orthorhombic CGe₄Si₄Ta [Imm2, no. 44]; MACE-MPA-0 (machine-learned potential); formation energy 0.19 eV/atom